crystal	space group	system	functional	density of states within about 0.2 eV of the Fermi level [states/eV per atom]
Hf2ZrRhAu2Al3	Amm2	(010) surface, 11.6 Å film	HSE06	0.377